Computed values

Bi₃Te₂Se₂ (R3̄m) by r2SCAN+rVV10 → ρ_calc 7.77 g/cm^3, energy relative to competing phases 64 meV per atom, cohesive energy (E_coh) 2.84 eV atom⁻¹, electronic density of states at the Fermi level N(E_F) 0.38 per eV per atom
Ba6ThO8 (Fm-3m) by r2SCAN → bulk modulus K 72 GPa
HfVO4 (P2/c), temperature: 300 by HSE06 (remark: without scattering by spins) → κ_L along the highest-κ_L direction (BTE, HSE06, 300 K) 9.56 W/(m·K), average lattice thermal conductivity without isotope scattering at 300 K from the Boltzmann transport equation using HSE06 8.20 W/(m·K), BTE-calculated a-axis lattice thermal conductivity κ_L at T = 300 K at the HSE06 level 9.13 W/(m·K), κ_L along b at 300 K (BTE, HSE06) 6.04 W/(m·K), c-axis lattice thermal conductivity at 300 K from the Boltzmann transport equation with HSE06 9.28 W/(m·K)
MgZn2Te3 (Cc), temperature: 300 by PBEsol → κ_L in the highest-conductivity direction (BTE, PBEsol, 300 K) 10.81 W/(m·K), κ_l,avg (300 K, isotopically pure, BTE, PBEsol) 10.23 W/(m·K), four-phonon scattering fraction for heat-carrying phonons at 300 K (BTE, PBEsol) 25.0 %, mean free path at which the normalised cumulative κ_ph reaches 0.5 at 300 K in PBEsol BTE calculations 349.3 nm, lattice thermal conductivity along the a axis at 300 K from the Boltzmann transport equation with the PBEsol functional 10.43 W/(m·K), lattice thermal conductivity along the b axis at 300 K from the Boltzmann transport equation with PBEsol 9.22 W/(m·K)
InZr₄C₂ (Cmcm), (130)-oriented surface by r2SCAN → work function Φ 3.7 eV
Ga3VO7 (R3m), (11-23) surface by r2SCAN (remark: may be polar) → surface energy per unit area 1.2 J m-2
CdSbAs (R3m), start: r²SCAN by G0W0@r2SCAN → G0W0 quasiparticle weight at the Fermi level (r2SCAN starting point) 0.75, G0W0 band narrowing at the Fermi level (r2SCAN starting point) -1 %, width of the occupied bands in r²SCAN-based single-shot GW 5.72 eV
PbTi2O6 (C2/m) by r2SCAN with independent particles and HSE06's gap, where absorption reaches 1 per μm (remark: by direct transitions alone, 0.48 eV above the indirect gap) → E(α = 1 μm⁻¹) 2.84 eV
Ag2HgSiSe3S (Pmn21) by HSE06 → E_f -0.4 eV atom⁻¹
ScB₃O₆ (Ibam) by DD-r2SCANH → bandgap difference (lowest direct − fundamental, DD-r2SCANH) 0.00 eV
Ca₃Ba₃Sb₂N₂ (P6₃/mmc) by a photodiode's simulation (drift-diffusion, with HSE06's gap and carriers and r2SCAN+rVV10's spectrum) → bandwidth-efficiency product (BEP) 0.00 GHz, quantum efficiency η at λ = 980 nm 0.00 %
Ca2FeCrO5 (Pnma) by r2SCAN+U → shear elastic modulus 69 GPa, modulus of elasticity 178 GPa
Ge2Te3 (P-31m) by r2SCAN+D4 → shear elastic modulus 12 GPa, modulus of elasticity 33 GPa
AlSe (aluminum monoselenide) (P6₃/mmc) by AMSET without the carriers' screening of phonons (r2SCAN's bands fitted to HSE06's, with spin-orbit coupling) → μ_p at 600 K from AMSET 25 cm2/V·s, AMSET-calculated p-type power factor maximized over carrier concentration at 600 K 7.9 μW/(cm K²), p-type Seebeck coefficient S (10¹⁹ cm⁻³, 600 K, AMSET) 375 μV K⁻¹, figure of merit zT at 600 K and optimal hole doping, using an assumed value of κ_l 0.39, μ_h (AMSET, 600 K, second-best axis) 7 cm2/V·s, polar optical phonon scattering rate of holes in the pure crystal at 600 K 111.5 per ps
holmium orthoferrite perovskite by r2SCAN+U (remark: 4f moments left out) → total magnetic moment per atom 0.0 Bohr magnetons per atom [measured: saturation moment per atom 0.0082 μB (orthoferrite, in a saturating field, weak ferromagnetic moment of canted antiferromagnet)]
gamma-LiFeO2 (I41/amd) by r2SCAN+U (remark: without LO-TO splitting) → maximum zone-center phonon frequency (no LO-TO splitting) 534 cm-1
Y₃Gd₅O₁₂ (I2₁2₁2₁) by r2SCAN (remark: without LO-TO splitting) → maximum zone-center phonon frequency (no LO-TO splitting) 575 cm-1
PSe2 (P21) by r2SCAN+rVV10 → lattice contribution to the thermal conductivity along a at 300 K (Boltzmann transport, r2SCAN functional) 0.98 W/(m·K), phonon thermal conductivity along b at 300 K from r²SCAN Boltzmann transport calculations 0.67 W/(m·K), r2SCAN BTE lattice thermal conductivity along c at 300 K 0.96 W/(m·K), thermal-conductivity-weighted median phonon mean free path at 300 K from r2SCAN BTE calculations 19.6 nm, isotopically pure average lattice thermal conductivity at 300 K (r2SCAN, BTE) 0.91 W/(m·K), 4ph scattering rate Γ_4ph normalised by the total rate for heat-carrying modes at 300 K (BTE with r2SCAN force constants) 7.8 %